DFT results

Compound & Case & Functional & Remark & Segregation energy relative to a substitutional site in bulk NiSi2 (negative = favorable segregation) [eV] \\
\hline
Si substituting for Ni at the Σ5 (310)[001] symmetric tilt grain boundary in fluorite NiSi2 & on an Ni site 3.0 Å from the boundary plane, one antisite atom per 0.92 nm² & DFT (r2SCAN) & not checked against measurements & 0.25 \\